With MN15-L, we obtain for hcp Rh (under 8 GPa pressure) (remark: doubtful) an avg. Fermi velocity v<sub>F</sub> of 4.054 10⁵ m/s.